Calculated properties

Task: estimate the r²SCAN result for the (21-31) facet of rhombohedral Y3InO6 (yttrium indium oxide) (R-3, no. 148).
Answer: surface energy 1.3 J/m2

Q: What does r2SCAN+rVV10 give for rhombohedral LiScTe2 (lithium scandium telluride) (R-3m, no. 166)?
A: The bulk elastic modulus is 39 GPa.

Task: estimate the HSE06 result for orthorhombic LiMgBeSi2B11 (Cmc21, no. 36).
Answer: calculated bandgap 2.0 eV

Q: What does an optimally tuned hybrid (PBE-based) give for monoclinic Mg2As2O7 (P21/c, no. 14)?
A: The short-range HFX fraction αSR (tuned) is 32.1 % and the spatial spread of the Wannier orbital on which the hybrid functional is tuned is 0.85 Å².

Q: What does r²SCAN give for a neutral vacancy on the S sublattice in rhombohedral NiHf3S6 (nickel hafnium sulfide) (R3, no. 146)?
A: The change in net magnetic moment per vacancy is 0.96 μB.

Task: estimate the r²SCAN result for hexagonal Nb2FeAl3 intermetallic (P63/mmc, no. 194).
Answer: average volume per atom 15 Å3/atom

Task: estimate the r²SCAN result for tetragonal MgHfWN4 (magnesium hafnium tungsten nitride) (P4122, no. 91).
Answer: average volume per atom 12 Å3/atom

Q: What does rev-vdW-DF2 give for orthorhombic Y4O3I4 (Pmm2, no. 25)?
A: The magnetic moment per atom is 0.0 μB per atom.

Q: What does r2SCAN+D4 give for triclinic VMoO5(OH) (P-1, no. 2)?
A: The average volume per atom is 11 Å3/atom.

Task: estimate the r²SCAN result for CaPd3O4 (Pm-3n).
Answer: ΔHf -1.3 eV per atom

Q: What does r2SCAN+U give for Mn2GeO4 (Pbam)?
A: The average volume per atom is 10 Å3/atom.

Q: What does r²SCAN give for a triclinic Zr24GeO47(1 1 1) slab (P1, no. 1) (remark: may be polar)?
A: The surface energy is 1.4 J/m2.

Q: What does r2SCAN+rVV10 give for monoclinic YAcGaN3 (yttrium actinium gallium nitride) (C2/c, no. 15)?
A: The average volume per atom is 15 Å3/atom.

Task: estimate the r2SCAN+rVV10 result for a tetragonal MgAl2GeSb4(1 1 0) slab (I-42m, no. 121).
Answer: surface energy 0.7 J/m2

Task: estimate the r2SCAN+U result for cubic V4Si3O16 (I-43d, no. 220).
Answer: bulk elastic modulus 23 GPa

Q: What does r²SCAN give for Cu4CoI5 (P1)?
A: The bulk elastic modulus is 43 GPa.